Simulation summary

According to DFT-r2SCAN, YAgSn in P-62m, hexagonal has a volume of 24 Å³ per atom.
According to DFT-r2SCAN, Y2Pd9Sb in P4/mmm, tetragonal has a G of 59.9 GPa, a modulus of elasticity in tension of 158 GPa, a negative ratio of transverse to axial strain of 0.32, a density ρ of 10.3 g/cm³, an incompressibility K of 146 GPa and a universal anisotropy index A^U of 0.26.
At the DFT-r2SCAN level, MgRh2As in P4/mmm, tetragonal shows a Mg-site V_zz of -1.95 ×10²¹ V/m², an EFG asymmetry (Mg) of 0.00, an absolute value of the nuclear quadrupole coupling constant of magnesium of 9.36 MHz, a highest pure quadrupole resonance frequency of magnesium of 2.81 MHz, a Rh-site V_zz of -6.20 ×10²¹ V/m² and an EFG asymmetry (Rh) of 0.53.
According to DFT-r2SCAN, La6GaAl2 in Immm, orthorhombic has a N_5d(E_F) of La in states/(eV·La atom) of 1.09, a N_4f(E_F) of La in states/(eV·La atom) of 0.11, a N_4s(E_F) of Ga in states/(eV·Ga atom) of 0.044, a N_4p(E_F) of Ga in states/(eV·Ga atom) of 0.55 and a N_3p(E_F) of Al in states/(eV·Al atom) of 0.73.
According to r2SCAN+rVV10 shifted to the HSE06 gap, Ag2GeTe2Se in Cmc21 has a calculated absorption threshold measured from the band-gap energy of 0.20 eV, a direct-transition absorption onset at α = 10 × 10⁴ cm⁻¹ of 1.27 eV, a coefficient of direct absorption for 589 nm light of 19 per μm and a η_max of an ideal 0.5 μm thick solar cell (direct transitions only) of 16.7 %.
At the DFT-r2SCAN level, Li4SnRuO6 in C2 shows a volume of 10 Å³ per atom.
At the DFT-HSE06 level, BaMgSnTe3 in P21/m, monoclinic shows a calculated band gap of 2.0 eV.
At the DFT-r2SCAN level, Ni5Ga3 in Pbam, orthorhombic shows a DOS at E_F of 0.53 per eV per atom.